Computed values

(0001)-oriented trigonal MgAl2 surface [P-3m1], 21.5 Å slab by SevenNet-l3i5 (machine-learned potential) => specific surface energy 0.8 J/m²
trigonal InGa3Te4 [P3m1], with +2% equibiaxial strain applied parallel to (0001) by PBE+D3(BJ) => lattice parameter a 4.216 angstrom, lattice constant c 16.50 angstrom
cubic Si7Ge [P-43m] by r2SCAN => Hill shear modulus 67.33 GPa, Hill-averaged Young's modulus 163.0 GPa, mixing enthalpy (reference states: Ge and Si, both in space group Fd-3m) 4.105 meV per atom, Hill-averaged Poisson ratio 0.211, Vickers hardness (empirical model) 10.17 GPa, speed of sound (longitudinal, polycrystalline) 8.197 km s⁻¹
CdMgZn2O4 [Amm2] by LDA => electron effective mass m* 0.18 m0
trigonal Mg3CdZn2O6 [P3m1], N_{O} (site 2 of 6), 4.17% N substitution by PBE => calculated maximum gap around the Fermi energy 0.974 eV, calculated ε(lowest unoccupied) − ε(highest occupied) 0.000 eV
(100)-oriented tetragonal VRh2Sn surface [I4/mmm], 6.0 Å slab by PBEsol => specific surface energy 2.1 J/m²
SbAsS3 [Pmn21] by PET-MAD-S 1.6+D3(BJ) (machine-learned potential) => maximum zone-centre vibrational frequency of the computational cell 367.7 cm⁻¹
orthorhombic Cu2FeGeS4 [Fmm2], Li_{Fe}, on 1 of 4 sublattice sites by rSCAN (remark: doubtful: the moment doesn't fit the electron count, so bands are partly filled on this k-mesh) => calculated maximum gap around the Fermi energy 0.541 eV, calculated ε(lowest unoccupied) − ε(highest occupied) 0.000 eV
(11-20)-oriented trigonal GaAl2Sb3 surface [P3m1], 8.7 Å slab by PBEsol => average nearest-neighbor distance 2.652 angstrom, slab thickness between the outermost nuclei 7.164 angstrom, smallest interatomic separation 2.630 angstrom
(11-20)-oriented rhombohedral Li2TaNbO6 surface [R-3], 10.3 Å slab by PBEsol => VBM depth below vacuum 7.0 eV
ScGe2SbS5 [P3m1], sheet, 2 layers by LDA (remark: doubtful) => WF 6.6 eV
(110)-oriented tetragonal RhAl3 surface [P4/mmm], 10.1 Å slab by PBEsol => specific surface energy 1.7 J/m²
rhombohedral In4AlAs5 [R3m] by PET-MAD-S 1.6 (machine-learned potential) => C44 23.63 GPa, Hill-averaged Poisson ratio 0.300, Vickers hardness (empirical model) 4.067 GPa
trigonal InAlSb2 [P3m1], In_{Sb}⁰ (next to 3 Al and 1 In), cell size N_atoms = 36 by PBEsol => average outward movement of the atoms coordinating the defect site -0.034 angstrom, maximum change in position of a host atom 0.179 angstrom
trigonal B2CTe [P3m1], sheet, number of layers: 3 by vdW-DF2 (remark: doubtful) => WF 2.7 eV
monoclinic GeSiO4 [P2/c] by MACE-MPA-0 (machine-learned potential) => V/N 9 Å³/atom
monoclinic Ru2CuAl6 [C2/m] by WC => mean density of states in a window of roughly ±0.2 eV centred on EF 0.210 states/eV per atom
orthorhombic Ti2PtNiSi2 [Pmn21], v_{Pt}⁰, vs. pure elements, 24 atoms/cell by r²SCAN+SOC (remark: doubtful: it includes the strain energy of another functional's geometry) => formation energy 3.1 eV
KScO2 [R-3m], (11-20) surface, 8.0 Å film by HSE06 => VBM depth below vacuum 4.6 eV
tetragonal Cs2IBr [P4/mmm] by r2SCAN => V/N 55 Å³/atom
Pb2MoWO8 [I-4] by PBE => electron effective mass m* 1.22 m0
Ga4As3P [P-43m], Sb substituting for P, 1 in 4 by PBEsol => lattice parameter a 5.645 angstrom, mean distance between the dopant and its 4 nearest neighbours 2.598 angstrom, ΔV/V (per-atom volumes) 2.145 %
(10-10)-oriented trigonal Co2NiSi6 surface [P-3m1], 6.5 Å slab by PBEsol => WF 4.9 eV
trigonal InAlAsP [P3m1], Si_{As}, on 1 of 9 sublattice sites by PBE (remark: doubtful) => total magnetic moment per cell 0.132 μB, highest spin moment of any atom 0.010 μB
In2Ga2TeS3 [R3m] by PBE+D3(BJ) (remark: doubtful: the cell and its end members may not have kept one structure) => mixing energy relative to InGaS2 and InGaTe2 in the R3m structure 61.80 meV per atom
rhombohedral C [R-3m], sheet, 1L nanosheet by rev-vdW-DF2 => energy of cleavage 0.3 J/m²
orthorhombic Na3Ag2F5 [Immm] by SevenNet-0 (machine-learned potential) => bulk modulus 43 GPa
rhombohedral ScBi2AlO6 [R3], v_{Al}⁰, cell size N_atoms = 40 by r²SCANh (remark: doubtful) => total magnetic moment per cell 1 μB
orthorhombic BaSrZrTiO6 [Pmmm] by PBE (remark: doubtful: it includes the strain energy of another functional's geometry) => mixing energy relative to Ba2ZrTiO6 and Sr2ZrTiO6 in the P4/mmm structure 2.499 meV per atom
W4Se7Te [P3m1], neutral W vacancy (site 2 of 4), 36-atom cell by LDA => total magnetic moment per cell 0.092 μB, highest spin moment of any atom 0.011 μB
(110)-oriented cubic VNiSi surface [F-43m], 7.8 Å slab by LDA => electron affinity (EA) 5.0 eV
(010)-oriented monoclinic IrRhPd2 surface [C2/m], 5.4 Å slab by PBEsol => specific surface energy 2.5 J/m²